H at an interstitial site of the Σ5(210)[001] STGB in Al<sub>3</sub>Sc (L12 structure), solute coverage 2.68 atoms/nm² by LAK + Landauer transport (remark: the same calculation in r2SCAN missed its lab check on pure metals' clean boundaries; may not be converged) → Δγ<sub>GB</sub> (specific resistance change from the clean GB) 0.24 fΩ m², area-normalized resistance 1.80 fΩ m², R̄ 50.9 %, area-normalized Landauer conductance 0.2822 ×10¹⁵ S/m²